{"formula": "Fe2CoNi", "sg": "Cmcm", "case": "(001) surface, 4.0 Å film", "xc": "DFT-r2SCAN", "remark": "doubtful: it includes the strain energy of another functional's geometry", "γ_surf [J/m2]": 2.1}
{"formula": "W2VGe2Si4", "sg": "Fmmm", "case": "(010) surface, t_film = 4.0 Å", "xc": "PET-MAD-S 1.6 (machine-learned potential)", "γ_surf [J/m2]": 1.8}
{"formula": "Nb2CN", "sg": "R-3m", "case": "(11-20) surface, t_film = 4.7 Å", "xc": "PET-OMAD-S (machine-learned potential)", "γ_surf [J/m2]": 2.9}
{"formula": "Ga2Zr3", "sg": "P4/mbm", "case": "(100) surface, t_film = 7.3 Å", "xc": "DFT-PBEsol", "γ_surf [J/m2]": 2.2}
{"formula": "WC-type MoN", "case": "(11-20) surface, t_film = 8.6 Å", "xc": "AM05", "remark": "doubtful: it includes the strain energy of another functional's geometry", "γ_surf [J/m2]": 2.1}
{"formula": "GaMn2B", "sg": "Pmn21", "case": "(010) surface, t_film = 19.4 Å", "xc": "DFT-PBEsol", "γ_surf [J/m2]": 1.8}
{"formula": "ordered ZnS0.4Te0.6", "sg": "R3m", "case": "(11-20) surface, t_film = 6.1 Å", "xc": "DFT-r2SCAN", "γ_surf [J/m2]": 0.3}
{"formula": "antifluorite Li2S", "sg": "Fm-3m", "case": "(111) surface, 13.2 Å film", "xc": "DFT-PBEsol", "remark": "doubtful: it includes the strain energy of another functional's geometry", "γ_surf [J/m2]": 0.4}